DFT results

Compound; Symmetry; Case; Method; Result
tetragonal Sc4RuCo; I422, #97; -; GGA-PBEsol; ΔE_f -0.3 eV/atom
Ti2Co4CuRh; P4/mmm; 1 + 1 superlattice; GGA-PBEsol; V/N 12 A^3/atom